DFT results

1. Ba4SiGe (R-3m), (11-20) surface plane, slab thickness = 13.9 Å: HSE06 (remark: doubtful: it includes the strain energy of another functional's geometry) γ_surf 0.5 J/m2
2. Sc4Ru3Co (I4/mmm), (100) surface plane, slab thickness = 8.9 Å: SevenNet-0 (machine-learned potential) γ_surf 1.6 J/m2
3. W3GeSi5 (I4mm), (110) surface plane, slab thickness = 4.6 Å: N12 (remark: doubtful: it includes the strain energy of another functional's geometry) γ_surf 2.5 J/m2
4. Cd2Hg2STe3 (Cm), (010) surface plane, slab thickness = 11.2 Å: HSE06 (remark: doubtful: it includes the strain energy of another functional's geometry) γ_surf 0.2 J/m2
5. Li2SrGeS4 (I-42m), (100) surface plane, slab thickness = 9.8 Å: r²SCAN (remark: doubtful: it includes the strain energy of another functional's geometry) γ_surf 0.5 J/m2
6. FePt2Zn (P4/mmm), (110) surface plane, slab thickness = 3.9 Å: PBEsol γ_surf 2.2 J/m2
7. Ge5S2SeTe2 (Cm), (010) surface, 4.0 Å film: MS-PBEl (remark: doubtful: it includes the strain energy of another functional's geometry) γ_surf 0.1 J/m2
8. MgS2 (R-3m), (11-20) surface plane, slab thickness = 7.9 Å: PBEsol γ_surf 0.6 J/m2